First-principles data

zb-AlN:Sr,Ge with Sr on 25% and Ge on 25% of cation sites, relaxed lattice parameters and positions (zero stress), one Al24Sr12Ge12N48 SQS, no configurational averaging by r²SCAN+rVV10 => average effective coordination number of N 3.0, mean N bond length 1.906 Å
Li+Zr co-substituted rocksalt GaN (cation-site fractions: 12.5% Li, 25% Zr), relaxed lattice parameters and positions (zero stress), one Ga30Zr12Li6N48 SQS, no configurational averaging by r²SCAN+rVV10 => average effective coordination number of N 4.8, mean N bond length 2.103 Å
wurtzite GaN with Li on 4.17% of the cation sites and Ta on 4.17% of the cation sites, stress-free, one quasi-random Ga44Li2Ta2N48 cell by r²SCAN+rVV10 => average effective coordination number of N 4.0, mean N bond length 1.948 Å